Task: estimate the transition-state theory on ωB97M-V//r2SCAN+rVV10 result for the reaction O-[C6H11]* + Hf(NMe2)4 → O-Hf(NMe2)3* + [C6H11]NMe2 (Hf(NMe2)4 = tetrakis(dimethylamido)hafnium) at a full inhibitor layer of 3-hexyne (bound by hexyne + H* → C6H11*; 2.5 per nm²) on non-crystalline HfO2 with 6.7 surface OH groups per square nanometer (1.19 nm² surface unit cell, gas-phase pressure of 10 Pa) (remark: not checked against measurements; an unconfirmed saddle; one patch of a glass that a learned potential made; with estimated vibrations).
Answer: Arrhenius activation energy of the reaction from the adsorbed state at 250 °C 1.28 eV, decadic logarithm of the rate coefficient in s⁻¹ for reaction out of the adsorbed state at 250 °C -3.4, log10(k_rev/s⁻¹) at 250 °C -1.7 and log10 of the reactive sticking coefficient at 250 °C -15.3

Q: What does r2SCAN+rVV10 give for Hf0.5Zr0.5O2:Y (Pca2₁, 12.5% cation-site substitution, 3.12% of O sites vacant for charge balance) ((111) film, equibiaxial strain +2%, one SQS realization, cell contents Hf14Zr14Y4O62) (remark: the polar phase is strongly distorted)?
A: The average Bader charge per Y atom is 2.25 e, the average Bader charge per Hf atom is 2.72 e, the average Bader charge per Zr atom is 2.68 e and the average Bader charge per O atom is -1.37 e.

Q: What does HSE06 hybrid DFT give for near-interfacial V_O defect with one N atom added, a-Al2O3 on a-InGaZnO4 (d_int = 1.4 Å (in a-Al2O3, from interface #2)) (remark: one site in one model; a metastable level; the glass itself may hold the carrier; includes a wider rearrangement of the stack; this method missed its lab check)?
A: The Fermi level above the amorphous InGaZnO4 VBM at which charge states +3 and +2 have equal formation energy is 1.91 eV.

Task: estimate the r2SCAN ΔSCF on r2SCAN+rVV10 geometries result for a C atom (in C8H23HfN4; bonded to 2 H, N and C; one of 2 alike) of the adsorbed product of the step O-Hf(NEtMe)3* + Me2NNH2 → O-Hf(NEtMe)2(NHNMe2)* + HNEtMe (earlier: Hf(NEtMe)4 binds at O-H and loses NEtMe as HNEtMe) on α-cristobalite SiO2(101) with 4.9 Q³ silanols/nm² (coverage = 0.61/nm2) (remark: not checked against measurements; the product may have lower forms).
Answer: ΔBE(C 1s) vs. gas-phase TEMAHf (reference C bonded to 2 H, N and C) -0.32 eV, initial-state part of the C 1s shift (relative to C bonded to 2 H, N and C in gaseous Hf(NEtMe)4) 0.31 eV and final-state (screening) part of the C 1s shift (relative to C bonded to 2 H, N and C in gaseous Hf(NEtMe)4) -0.63 eV

Task: estimate the PBE0-D3(BJ)//ωB97X-D3(BJ) result for the gas-phase dissociative electron attachment e⁻ + Si(nBu)F2 → SiF2 + nBu⁻ (remark: not checked against measurements).
Answer: thermochemical threshold Eth(0 K) 1.95 eV

Task: estimate the r2SCAN meta-GGA result for Fe on Al's site at the coherent twin boundary on (111) in Al3Sc (scandium trialuminide) (space group Pm-3m, no. 221).
Answer: m_Fe at the fault-plane nearest site 2.44 μB and magnetic moment of Fe far from the fault 2.51 μB

Q: What does GGA-PBEsol give for rock-salt MgO ((111) film at 0% biaxial strain, space group Fm-3m, pseudocubic axes a ≤ b ≤ c, single domain at 0 K and fixed strain) (remark: not checked against measurements; r2SCAN+rVV10 misses the rise in permittivity seen in real (Be,Mg)O films)?
A: The through-thickness large-signal dielectric constant κ for a ±1 MV/cm field swing is 10.1, the through-thickness polarization induced by a 1 MV/cm field is 0.81 μC/cm2 and the stored energy density at an out-of-plane field of 1 MV/cm is 0.40 J/cm³.

Task: estimate the harmonic transition-state theory on r2SCAN+rVV10//rev-vdW-DF2 result for SiBr3(a) → SiBr2(a) + Br(a) on the Mo(321) facet (remark: the same calculation in rev-vdW-DF2 missed its lab check on barriers; a reactant or product has no intact minimum; further bonds break past the saddle).
Answer: log10 kf(200 °C) in s⁻¹ 11.5, log10 kf(300 °C) in s⁻¹ 11.7 and log10 kf(400 °C) in s⁻¹ 11.8

Task: estimate the r2SCAN+rVV10 result for Lu/Ta co-doped tetragonal HfO2 (P42/nmc) with 6.25% Lu and 6.25% Ta on the cation sites (zero pressure, one Hf28Lu2Ta2O64 SQS) (remark: the tetragonal cell is distorted, and is tetragonal only on average).
Answer: density 10.522 g/cm3 and effective polar vibrational mode frequency 199 cm⁻¹

Task: estimate the HSE06 hybrid DFT result for substitutional N at the O site in amorphous InGaZnO4 quenched at 3 K/ps (O site, originally CN = 3 with r(O–Ga) = 1.89, 1.89, 1.92 Å) (remark: a learned potential made the glass; not checked against measurements, and a related check on crystals missed; a single hole may be bound too weakly; one site in one model; includes a lasting rearrangement of the glass).
Answer: U_eff -0.63 eV

Task: estimate the r2SCAN+rVV10 result for the band of the bend of OH bonded to two Al (the highest in wavenumber of 3 such; 5 modes per cell) at the reacting site before the step O-H* + MoCl5 → O-MoCl4* + HCl on hydroxylated α-Al2O3(0001), with 15.3 bridging OH per nm² (1.4 nm² cell) (remark: such values missed their lab check in r2SCAN+rVV10).
Answer: harmonic vibrational frequency (intensity-weighted average) 933 cm⁻¹ and harmonic wavenumber after deuteration (H → D) 701 cm⁻¹

Task: estimate the RPBE on r2SCAN+rVV10 geometries result for free-standing monolayer 1H-MoS2 with a 21.8°, S-S-bonded 5-7 tilt boundary and one adsorbed Au atom (remark: not checked against measurements).
Answer: trans-sheet penetration energy barrier measured from the deepest adsorption or binding site 0.93 eV

Q: What does PBEsol ΔSCF on r2SCAN+rVV10 geometries give for an N atom (bonded to 2 C, and to Ta of the surface) of intact adsorbed pyridine on distorted form of the adsorbate-free c-TaN(100) surface (coverage = 0.65/nm2) (remark: not checked against measurements; the thin slab distorts; the surface is metastable, as it has a lower form; the slab is probably too thin, so it may be 0.4 eV off)?
A: The core-level N 1s binding-energy shift (relative to N bonded to 2 C in gaseous pyridine, after adding the adsorbate-free surface's work function) is -2.79 eV.

Task: estimate the rev-vdW-DF2 result for the surface reaction Al(N(CH3)2)Cl2(ads) → AlCl2(ads) + N(CH3)2(ads) on the Al termination of RuAl(100) (remark: this method puts whole depositions too far uphill).
Answer: ΔE_rxn (species adsorbed separately) 1.17 eV

Q: What does rev-vdW-DF2 give for the reaction Si3H8* → SiH3SiH2* + SiH3* on Si-terminated MnP-type RhSi(011) (axes b < a < c) (remark: this method missed its lab check; it probably has a faster way to split; only an estimate, as no saddle converged)?
A: The activation barrier relative to the adsorbed reactant is 0.75 eV and the TS energy vs. gas-phase reactant is -0.36 eV.

Q: What does scalar-relativistic r2SCAN give for a pair of neutral Li and Xe atoms in vacuum (lowest electronic state found, unrestricted calculation)?
A: The expectation value of the S² operator with the atoms 0.1 Å apart is 3.75, the expectation value of the S² operator with the atoms 0.125 Å apart is 0.85, the expectation value of the S² operator with the atoms 0.15 Å apart is 0.75, the expectation value of the S² operator with the atoms 0.2 Å apart is 0.75, the expectation value of the S² operator with the atoms 0.25 Å apart is 0.75 and the expectation value of the S² operator with the atoms 0.3 Å apart is 0.75.

Task: estimate the r2SCAN+rVV10 result for the etch step (*N)3Si(NH2) + HF(g) + NH3(g) → (*N)3SiF + NH3(g) + NH3(g) (HF replacing NH2, with NH3 as the proton's relay) on β-Si3N4(10-10) slab capped with 4.5 NH2/nm² and 4.5 NH/nm² (simulation box with 1.32 nm² in-plane area) (remark: not checked against measurements).
Answer: energy of co-adsorption of both molecules prior to reaction (exothermic negative) -1.44 eV, reaction energy from separated reactants to separated products -1.00 eV, ΔE on going from isolated reactants to isolated products at the preferred site among those tested -1.14 eV, E(adsorbed products) − E(separated reactants) -1.75 eV and energy cost of releasing both volatile products from the surface into the gas phase 0.74 eV

Task: estimate the r2SCAN meta-GGA result for a free-standing 1.17 nm thick (001) film of MoSi2 (molybdenum disilicide) (space group I4/mmm, no. 139) (9 atomic layers thick, terminated on each side by Si 1.29 Å above the next Mo plane before relaxation, ordered top-side F adsorption at 9.7×10¹⁴ atoms/cm²).
Answer: geometry-optimised interlayer separation (layers 1 and 2 from the top) 1.295 angstrom, geometry-optimised interlayer separation (layers 2 and 3 from the top) 1.269 angstrom and geometry-optimised interlayer separation (layers 3 and 4 from the top) 1.316 angstrom

Task: estimate the ωB97M-V/SMD//B3LYP-D4 result for the aqueous cleavage of the Si-Si bond of SiH2(OH)-SiH2F (a cluster model of silicon) by water (3 further explicit waters, in pure water, associative path) (remark: this method missed its lab check; the change with temperature is unreliable).
Answer: activation free energy at 80 °C (largest rise from the reactants or any earlier minimum) 109.2 kJ mol⁻¹, common logarithm of the transition-state theory (TST) rate per bond per second in pure water at 80 °C -3.3, activation free energy at 160 °C (largest rise from the reactants or any earlier minimum) 123.5 kJ mol⁻¹ and common logarithm of the transition-state theory (TST) rate per bond per second in pure water at 160 °C -1.9

Q: What does PBE0-D3(BJ)//ωB97X-D3(BJ) give for the product complex of the gas-phase protolysis Ir(EtCp)(cod) + N2H4 → Ir(NH2NH)(cod) + EtCpH (singlet; EtCpH: 1-ethylcyclopentadiene, cod: 1,5-cyclooctadiene) (remark: not checked against measurements)?
A: The enthalpy relative to the separated reactants at 298 K is 61.2 kJ mol⁻¹.

Task: estimate the ωB97M-V//ωB97X-D3(BJ) result for the F⁻ + SeOF3 dissociation channel of isolated SeOF4⁻ (remark: not checked against measurements).
Answer: 0 K dissociation energy 3.47 eV

Task: estimate the r2SCAN+rVV10//rev-vdW-DF2 result for CHC(C)O adsorbed on the Rh (211) facet (remark: the same calculation in rev-vdW-DF2 missed its lab check; the slab's lower magnetic state isn't used).
Answer: E_f [CH4(g)/H2O(g)/H2(g) reference] 3.77 eV

Q: What does transition-state theory on rev-vdW-DF2//r2SCAN+rVV10 give for MoO2Cl2 adsorbed on a full inhibitor layer of CF3COOH (bound by CF3COOH → C2O2F3* + ½ H2; 5.6 per nm²), less one molecule per cell, on clean (100) surface of TiN (1.78 nm² of surface per supercell) (remark: not checked against measurements; with estimated vibrations)?
A: The Arrhenius activation energy for molecular desorption (400 °C) is 1.23 eV, the log10 k_des (k_des in s⁻¹) for desorption of the intact molecule at 250 °C is 7.3, the log10 k_des (k_des in s⁻¹) for desorption of the intact molecule at 400 °C is 9.9 and the log10 k_des (k_des in s⁻¹) for desorption of the intact molecule at 550 °C is 11.6.

Q: What does scalar-relativistic r2SCAN give for an isolated pair of neutral Ar atoms (lowest electronic state found, spin-unrestricted)?
A: The twice the total spin projection (2S_z) at 0.45 Å is 2, the twice the total spin projection (2S_z) at 0.5 Å is 2, the twice the total spin projection (2S_z) at 0.6 Å is 2, the twice the total spin projection (2S_z) at 0.8 Å is 2, the twice the total spin projection (2S_z) at 0.9 Å is 2 and the twice the total spin projection (2S_z) at 1 Å is 2.

Task: estimate the r2SCAN+rVV10//rev-vdW-DF2 result for the reaction Ru(EtCp)(dmpd)* → Ru(cyclo[C(CHCH3)CHCHCHCH])(dmpd)* + H* on Ru(0001) precovered with 0.6 dmpd per nm² (1.59 nm² cell, dmpd: 2,4-dimethylpentadienyl) (remark: the same calculation in rev-vdW-DF2 missed its lab check on clean surfaces' barriers; any barrier to entering the layer is left out).
Answer: TS energy vs. gas-phase reactant -1.29 eV

Task: estimate the HSE06 on r2SCAN geometries result for an O atom (bonded to 1 In and 3 Zn; 3.63 Å from the defect) at an O vacancy holding one H (charge -1; as H on metal; the missing O was bonded to 1 Ga and 2 Zn; nearest metals Ga at 1.9 Å, Zn at 2.0 Å, Zn at 2.5 Å, Zn at 3.5 Å and Zn at 3.6 Å) in amorphous In-Ga-Zn oxide (In:Ga:Zn = 1:1:4) (remark: such values missed their lab check; a learned potential made the glass; metals trap two of the electrons, and in HSE06 such forms are almost never as stable as charge +1; includes a lasting rearrangement of the glass).
Answer: ¹⁷O NMR quadrupolar coupling parameter C_Q -3.61 MHz

Q: What does scalar-relativistic r2SCAN give for an isolated pair of neutral La and Bi atoms (lowest electronic state found, the interaction energy over the bare nuclei's repulsion) (remark: not checked against measurements)?
A: The V(r)/[Z₁Z₂e²/(4πε₀r)] at a separation of 0.9 Å is 0.00812, the V(r)/[Z₁Z₂e²/(4πε₀r)] at a separation of 1 Å is 0.00580 and the V(r)/[Z₁Z₂e²/(4πε₀r)] at a separation of 1.1 Å is 0.00419.

Task: estimate the HSE06 at r2SCAN's lattice result for the F_{i}–Se_{Si} complex in diamond cubic silicon (charge 0, C1 but nearly Cs symmetry, local vibrational mode: the only one, mainly a stretch of Si-F).
Answer: harmonic mode frequency ω (64-site supercell, Brillouin zone sampled at one point) 828 cm⁻¹

Task: estimate the r2SCAN meta-GGA result for a vacancy of N next to interstitial H in wurtzite AlN (space group P63mc) (in its lowest form at each charge) (remark: not checked against measurements).
Answer: Ω_rel for q = -2 with EF at the valence-band maximum 4.4 Å^3, relaxation volume for q = -2, EF at the CBM -9.1 Å^3, rate of change of the formation energy with equibiaxial tensile strain in (001), charge -2, Fermi level at the top of the valence band -203 meV/%, lowest slope of formation energy vs. tensile strain among defect orientations, uniaxial stress along [100], charge -2, Fermi level at the valence band maximum -99 meV/% and formation energy change per unit tensile strain under [100] uniaxial stress, highest value over orientations, q = -2, EF at the valence band maximum -59 meV/%

Task: estimate the HSE06 on r2SCAN geometries result for a Zn atom (bonded to 5 O; 3.51 Å from the defect) at an O vacancy holding one H (charge -1; as H on metal; the missing O was bonded to 3 In and 1 Zn; nearest metals Zn at 1.9 Å, In at 2.2 Å, In at 2.2 Å, In at 2.8 Å and Zn at 3.5 Å) in amorphous oxide with a metal composition of In:Ga:Zn = 2:1:1 (remark: such values missed their lab check; a learned potential made the glass; it may ionize in a larger cell; metals trap two of the electrons, and in HSE06 such forms are almost never as stable as charge +1).
Answer: ⁶⁷Zn NQCC (C_Q) -12.4 MHz

Q: What does r2SCAN+rVV10//rev-vdW-DF2 give for the (011) surface of ZrSi2 (zirconium disilicide) (space group Cmcm, no. 63) (outer planes as cut: Zr/Si/Si/Zr at depths of 0.0/0.2/0.6/0.8 Å, axes: 3.7 × 14.8 × 3.7 Å) (remark: not checked against measurements)?
A: The vacuum work function is 3.74 eV.
Experimentally, ZrSi2 (Cmcm) has a work function of 3.8 eV (298 K).

Task: estimate the ωB97X-D3(BJ) result for gaseous MnOBr2⁺ (quintet, rearranged, cation of: dibromooxomanganese).
Answer: ZPE correction 0.121 eV